With DD-r2SCAN, we obtain for Mo on In's site next to a vacancy of In in bixbyite In2O3 [Ia-3] (on the In site with 6 O neighbours at a mean 2.19 Å and the In site with 6 O neighbours at a mean 2.19 Å, net spin 0 μB at charge +2 and 1 μB at charge +1, in a metastable form at charge +1) (remark: one charge is never the lowest (negative U); the host also self-traps holes; such values missed their lab check) a vertical photoluminescence energy for hole capture at charge +1 of 1.27 eV.
With r2SCAN meta-GGA, we obtain for Au at an Ru site in a-Ru72B28 (average over sites) (remark: not checked against measurements; a learned potential made the glass; some hops end in hardly any well; sites were chosen for an easy hop of the host's atom) an activation barrier for a jump into an adjacent vacant Ru site of 0.54 eV.
Calculations on substitutional Sb on a Si site at the C54 TiSi2(001)/bcc Ta(110) coincidence interface (solute coverage of one atom per 1.18 nm², 6 surface cells matched to 15, twisted by 10.7°, Ta under 1.6% and 0.2% strain, shortest axis taken as a and longest as c) with DFT (PBEsol) (remark: not checked against measurements; an idealized interface, with no sites tried inside the Ta) yield an energy of the solute at its most stable segregation site minus that on a substitutional site in bulk TiSi2 of -0.64 eV.
Calculations on a defect pair of vanadium substituting for Si and Mg substituting for Si in 4H-carborundum (4H polytype, charge 0, spin 1/2, on the hexagonal site of Si and the quasi-cubic site of Si, about C1 symmetry, nucleus: C with 3 Si at 1.82 to 1.83 Å and 1 Mg at 2.08 Å, 3.43 Å from the atom with the most spin) with r2SCAN on HSE06 geometries yield a Voronoi spin population of the atom of 0.159 electrons.
Calculations on the reaction Al(CH3)2Cl* + ZrBr4* → Al(CH3)2BrCl* + ZrBr3* on Al-terminated D023-ZrAl3(110) with harmonic transition-state theory on optB88-vdW//rev-vdW-DF2 (remark: the same calculation in rev-vdW-DF2 missed its lab check on barriers; the saddle is only one stage's, and another may be higher; a much lower path may exist; DFT didn't follow the whole path) yield a log10(k_f/s⁻¹) at 200 °C, per site at unit coverages of -4.2, a log10(k_f/s⁻¹) at 300 °C, per site at unit coverages of -1.1, a log10(k_f/s⁻¹) at 400 °C, per site at unit coverages of 1.0 and a log10 of the backward rate constant in site⁻¹ s⁻¹ at 300 °C and unit coverages of 3.5.
Calculations on the reaction Br(g) → Br(surface) on clean Pd(111) surface after uptake of 1.3 Br atoms/nm² (simulation cell with a 0.79 nm² cross-section parallel to the surface) with rev-vdW-DF2//r2SCAN+rVV10 (remark: r2SCAN+rVV10 missed its lab check; its electronic state is in doubt; r2SCAN+rVV10's magnetism here may be an artefact) yield an average reaction energy from zero to this coverage of -3.12 eV.
Calculations on tetragonal (P42/nmc) ZrO2 with Sr on 6.25% of the cation sites and Ta on 12.5% of the cation sites (stress-free, one quasi-random Zr26Ta4Sr2O64 cell) with HSE06 on r2SCAN+rVV10 geometries (remark: the same calculation in r2SCAN+rVV10 missed its lab check; the tetragonal cell is distorted, and is tetragonal only on average) yield an energy above the polar orthorhombic phase (Pca2_1) of 3.3 meV per formula unit.
Calculations on the Y–La complex (Y_Al–La_Al) in alpha-aluminum(III) oxide (most stable configuration of each charge state) with HSE06 hybrid DFT (remark: not checked against measurements) yield an Ω_rel at q = 0 of 30.2 Å³, a rate of change of formation energy with (001) in-plane biaxial tensile strain at charge 0 of -1034 meV/%, a minimum ∂E_form/∂ε over orientations, uniaxial tension along [100] with lateral relaxation, charge state 0 of -380 meV/% and a dE_f/dε for uniaxial stress ∥ [100] (ε > 0 in tension, q = 0, max. over orientations) of -346 meV/%.
With rev-vdW-DF2, we obtain for the reaction SiH3Cl* → SiH2Cl* + H* on Si-terminated IrSi(011) (axes b < a < c) precovered with 4.4 PF3 per nm² (1.57 nm² cell) a Si–H distance in the transition state, breaking bond of 1.61 angstrom, a ν‡ (magnitude of the imaginary frequency, fixed slab) of 23 cm^-1, a Q_ads^TS (Bader, net) of 0.10 e and an E_ZPE(TS) − E_ZPE(IS) of -0.01 eV.
Calculations on Cd on Zr's site in Zr [P63/mmc] with RPBE on r2SCAN geometries (remark: not checked against measurements) yield a heat of solution of Cd from bulk cadmium of -0.07 eV.
Calculations on the H interstitial near the SiO2/Si(001) interface (model 2) (0.1 Å from interface 1 into the Si, q = +1: bonded to 2 Si, q = -1: bonded to 1 Si) with r2SCAN meta-GGA (remark: one site in one model; a metastable level in HSE06; includes a wider rearrangement of the stack; its rebonding leaves an atom further out short of a bond; the same calculation in HSE06 missed its lab check) yield a Fermi energy relative to the Si VBM at which charge states 0 and -1 are equally stable of 0.44 eV.
With DD-PBE0 on HSE06 geometries, we obtain for the Nb–F complex (Nb_Hf–F_O) in baddeleyite-type hafnium(IV) oxide (charge -1, spin 1/2, on the O site with 3 Hf at a mean 2.08 Å, about C1 symmetry, nucleus: O with 3 Hf at 2.12 to 2.20 Å and 1 Nb at 2.28 Å, 2.28 Å from the atom with the most spin) (remark: this charge is never the stable one) a ¹⁷O Fermi contact term of 2.18 MHz, an anisotropic ¹⁷O hyperfine coupling constant b (A∥ = a + 2b) of -3.51 MHz, a ¹⁷O nuclear quadrupole coupling e²Qq/h of -1.01 MHz and a Voronoi spin population of the atom of 0.045 electrons.
Calculations on cyclo[CH(CH3)CH2N(CH3)2SiO]* on Ni(111) with rev-vdW-DF2 (remark: this method missed its lab check) yield a formation energy with gas-phase CH4, NH3, SiH4, H2O and H2 molecules as reference of 1.58 eV.
Calculations on the Sb–S complex (Sb_Si–S_Si) in diamond cubic elemental silicon [Fd-3m] (total magnetization (μB): 0 for q = +1, 1 for q = 0) with r2SCAN meta-GGA (remark: it has rearranged away from the named sites; depends on the cell's size; this method missed its lab check) yield an ε(1+/0) − E_v of 0.72 eV and an E_c − ε(1+/0) of 0.06 eV.
With HSE06 hybrid DFT, we obtain for the Si–N complex (Si_Hf–N_O) in zircon-type hafnium(IV) silicate (charge -2, spin 1/2, about C1 symmetry, nucleus: Hf with 7 O at 2.12 to 2.29 Å and 1 N at 2.15 Å, 3.05 Å from the atom with the most spin) a Voronoi spin population of the atom of 0.003 electrons and a d-orbital spin population in the atom's PAW sphere of 0.002 electrons.
With r2SCAN on r2SCAN+rVV10 geometries, we obtain for an O atom (bonded to 2 Si of the surface; one of 3 alike) of reacted O3 (split into 3 × O (on Si)) on bare Si0.5Ge0.5(100), with buckled dimers (p(2×2)) (coverage 0.82 per nm²) (remark: one random arrangement of the alloy; other products may be lower) a ground-state partial charge on O from Bader analysis of -1.66 e, a final-state partial charge on O from Bader analysis, including the charge of the core hole of -0.99 e, a Bader electron gain ΔN of the adsorbate in response to core ionization (overestimates the transferred charge) of 0.33 and a CLS_max − CLS_min for O 1s over like atoms (initial state) of 0.43 eV.
Calculations on a Ga atom (neighbours O at 1.80, 1.84, 1.85 and 1.91 Å; nearest metal In at 3.11 Å; 3.76 Å from the defect) at interstitial H (charge +1; as a hydroxyl; nearest metals Ga at 2.4 Å, Ga at 2.6 Å, In at 2.8 Å, In at 3.1 Å and Zn at 3.3 Å) in a-InGaZnO4 at a low density of 5.24 g/cm³ with HSE06 ΔSCF on r2SCAN geometries (remark: not checked against measurements; a learned potential made the glass; includes a lasting rearrangement of the glass; without the cell's charged background, about 0.2 eV higher per unit of positive charge) yield a Ga 2p core-level binding energy shift relative to the Ga average in the defect-free film of 0.31 eV.
With r2SCAN+rVV10, we obtain for the band of the Rh-N stretch of NH2 bonded to N and Rh (mixed with the skeletal bend at NH bonded to N and two Rh; one mode per cell) at the reacting site after the step N2H4 → NHNH2* + H* (N2H4 dissociates at a bond to H) on bare Rh(111) surface (cell covering 1.0 square nanometres) (remark: the product may have lower forms) a d_avg of the bonds involved in the stretching mode of 2.116 angstrom, a Cartesian harmonic force constant k coupling the two atoms along their bond of 5.2 eV/Å² and a portion of the band attributable to the stated motion of 48 %.
With HSE06 on r2SCAN+rVV10 geometries, we obtain for Mg-Ti co-doped h-BN-like GaN (16.7% Mg, 16.7% Ti of cation sites), constrained to be planar (film constrained in plane to the (0001) net of the wurtzite phase, equibiaxial strain -2%, alloy modeled by one Ga32Mg8Ti8N48 SQS) (remark: not checked against measurements) an E_VBM − E_VBM(wurtzite film), aligned at the anions of 0.29 eV and a conduction band minimum relative to that of the wurtzite film, aligned at the anions of 0.05 eV.
With r2SCAN meta-GGA, we obtain for the recoil ejection of O from the surface of fluorinated wurtzite ZnO(0001), with 5.6 bridging F per nm² (O sitting 1.69 Å below the top atom, 4-fold coordinated to substrate Zn, kicked straight out along the normal, lateral cell area 1.08 nm², 0 K) (remark: not checked against measurements) an energy to remove a neutral O atom to infinity without relaxation of 6.97 eV.
With r2SCAN meta-GGA, we obtain for the O_2Ge≡Si• center near the SiO2/Ge(001) interface (1.1 Å into the amorphous SiO2 from interface 2, total charge 0, reaction: Si• + NH3 → Si-NH2 + H) (remark: one path at one site in one model; the bonds that change differ from those named; the released atom ends up bonded, not free; the products have a lower arrangement; not checked against measurements) an E_TS − E_FS of 0.32 eV.
With r2SCAN on PBEsol geometries, we obtain for osmium solute on a ruthenium site at an edge ⟨a⟩ dislocation on the basal plane of elemental ruthenium [P6_3/mmc] (b = 1/3⟨11-20⟩, line direction ⟨1-100⟩, slip plane (0001), one defect per 9.3 Å of dislocation line) (remark: this method missed its lab check in other metals) a defect–dislocation interaction energy, with attraction counted as positive of 0.05 eV.
Calculations on an O atom (bonded to 4 Zn; 3.38 Å from the defect) at an O vacancy (charge 0; the missing O was bonded to 1 Ga and 2 Zn; nearest metals Ga at 1.5 Å, Zn at 1.5 Å, Zn at 1.8 Å, Ga at 3.1 Å and Zn at 3.2 Å) in amorphous Ga-Zn-O with Ga:Zn = 1:5 with r2SCAN meta-GGA (remark: not checked against measurements; a learned potential made the glass; with the core hole its sign may differ) yield an initial-state contribution to the O 1s binding energy shift from the average over O atoms in the defect-free film of -0.54 eV and an initial-state oxygen 1s core-electron binding energy minus that of the same atom without the defect of 0.03 eV.
With r2SCAN meta-GGA, we obtain for the F–Be complex (F_i–Be_Ga) in wurtzite gallium mononitride [P6_3mc] (charge 0, atom: N with 1 F at 1.54 Å and 3 Ga at 1.94 to 2.00 Å, 1.5 Å from the defect) a ground-state q_Bader(N) of -0.82 e and a N Bader charge variation ΔQ with respect to the perfect lattice of 0.79 e.
With DFT-LDA, we obtain for vacancy-compensated Lu-doped Pca2₁ Hf0.5Zr0.5O2, Lu on 6.25% of cation sites and vacancies on 1.56% of O sites (epitaxially strained to the (001) plane of the polar phase at +2% biaxial strain, in its own lowest-energy orientation, single Hf15Zr15Lu2O63 SQS) (remark: not checked against measurements) an energy relative to the polar orthorhombic Pca2_1 film of -13.4 meV per formula unit.
With HSE06 on r2SCAN geometries, we obtain for a Zn atom (bonded to 4 O; 3.43 Å from the defect) at interstitial H (charge -1; as a hydroxyl; nearest metals Ga at 2.3 Å, In at 2.7 Å, In at 2.8 Å, In at 3.1 Å and Ga at 3.2 Å) in a-InGaZnO (In:Ga:Zn = 2:3:1) (remark: such values missed their lab check; a learned potential made the glass; it may ionize in a larger cell; metals trap two of the electrons, and in HSE06 such forms are almost never as stable as charge +1; the sign means little, as η is near 1) a ⁶⁷Zn quadrupole coupling C_Q (eQV_zz/h) of 27.2 MHz.
Calculations on V_O+F near the a-Al2O3/SnO(001) interface (1.1 Å from interface 1 on the amorphous Al2O3 side) with HSE06+D3(BJ) (remark: one site in one model; not checked against measurements) yield an E_pass (vs. F2 molecules, E_F at SnO midgap, exothermic if negative) of -5.85 eV and a ΔE_r of passivation by HF releasing 1/2 H2 (ΔE_r < 0 exothermic), E_F = midgap of SnO of -2.94 eV.
With HSE06 hybrid DFT, we obtain for Sb substituting for Ga (Sb_Ga) in β-gallium sesquioxide [C2/m] (charge +1, spin 1/2, on the Ga site with 6 O at a mean 2.00 Å, about Cs symmetry, nucleus: O with 3 Ga at 1.89 to 2.15 Å and 1 Sb at 2.09 Å, 2.09 Å from the atom with the most spin) (remark: this charge is never the stable one; the sign means little, as η is near 1) a ¹⁷O nuclear quadrupole coupling e²Qq/h of 2.18 MHz and a quadrupole asymmetry parameter of 0.92.
Calculations on a C atom (in C2H6Al; bonded to 3 H and Al; C-Al 1.97 Å) of the adsorbed product of the step O-H* + AlMe3 → O-AlMe2* + CH4 on Y2O3(111) (bixbyite, hydroxylated, bridging OH: 3.1 nm⁻²) (0.52 nm⁻² coverage) with PBEsol ΔSCF on r2SCAN+rVV10 geometries (remark: its lab check passed, but had no case like this; the product may have lower forms) yield a C 1s BE (vs. E_vac of the adsorbate-free surface, one-point calibration to experiment) of 287.07 eV.
With r2SCAN meta-GGA, we obtain for Re substituting for Dy (Re_Dy) in dysprosium sesquioxide [Ia-3] (Wyckoff 8a site, 6-fold coordinated by O, mean neighbour distance 2.28 Å) a nearest-neighbour distance d_NN of Re (neighbour: O), charge +4 of 1.90 angstrom, a Δr(Re) from the lattice site, q = +4 of 0.00 angstrom, a nearest-neighbour distance d_NN of Re (neighbour: O), charge +2 of 2.00 angstrom, a Δr(Re) from the lattice site, q = +2 of 0.00 angstrom, a nearest-neighbour distance d_NN of Re (neighbour: O), charge -1 of 2.22 angstrom and a Δr(Re) from the lattice site, q = -1 of 0.15 angstrom.
With PBEsol ΔSCF on r2SCAN geometries, we obtain for the S–S complex (S_C–S_C) in carbon [Fd-3m] (charge +2, atom: S with 3 C at 1.66 Å and 1 S at 2.22 Å, part of the defect) (remark: such values missed their lab check, which had only other elements; one k-point can split like atoms by about 0.3 eV) a S 2p binding energy minus that of sulfur substituting for carbon in charge state +2 of -3.18 eV.
Calculations on the 36 Ga atoms in amorphous In-Ga-Zn oxide (In:Ga:Zn = 1:2:1) (defect-free, quenched sample 8) with HSE06 on r2SCAN geometries (remark: such values missed their lab check; a learned potential made the glass) yield a site-averaged absolute value of C_Q for ⁷¹Ga (all Ga sites) of 14.9 MHz, a mean absolute ⁷¹Ga C_Q of the 18 GaO4 sites of 15.1 MHz and a mean absolute ⁷¹Ga C_Q of the 16 GaO5 sites of 14.5 MHz.